r2SCAN meta-GGA run on manganese iron boride (Mn2FeB2) in Pmmn finished: smallest cell that fits MgO(001) within 2% = 9 Å², strain at the best simple match to MgO(001) = 1.3 %